DFT results

Compound & Space group & Functional & Result \\
\hline
LiVTe2 & C2/m & r²SCAN & heat of formation -0.79 eV/atom \\
Sc3HfP4 & Cmmm & r²SCAN & scandium 3d density of states at the Fermi energy per eV per scandium atom 0.27; hafnium 5d density of states at the Fermi energy per eV per hafnium atom 0.38; phosphorus 3p density of states at the Fermi energy per eV per phosphorus atom 0.073 \\
CoPd5Cu6 & Immm & r²SCAN & per-atom electron population of the occupied Co(3d) states 7.7; centroid of the occupied Co 3d PDOS (EF = 0) -2.21 eV; per-atom electron population of the occupied Pd(4d) states 9.5; centroid of the occupied Pd 4d PDOS (EF = 0) -2.67 eV; per-atom electron population of the occupied Cu(3d) states 9.8; centroid of the occupied Cu 3d PDOS (EF = 0) -2.25 eV \\
TiV(PO4)2 & P1 & r²SCAN+U & band-gap shift per unit pressure -1.3 meV/GPa; calculated volume deformation potential of the band gap aV 0.18 eV; calculated volume deformation potential of the minimum direct band gap 0.21 eV; logarithmic volume derivative of the magnetic moment 0.20; bulk modulus under hydrostatic loading 140 GPa \\
BaPd2Ge & R-3m & r²SCAN & shortest Pd–Ge bond length 2.59 angstrom; shortest Ba–Pd bond length 3.30 angstrom \\
Nd2Co15Ga2 & R-3m & r²SCAN & average volume per atom 13.2 Å3/atom \\
InAl2F9 & P321 & r²SCAN & average volume per atom 12.2 Å3/atom \\
K2SmYS4 & P2/m & r²SCAN+rVV10 & average volume per atom 26.1 Å3/atom \\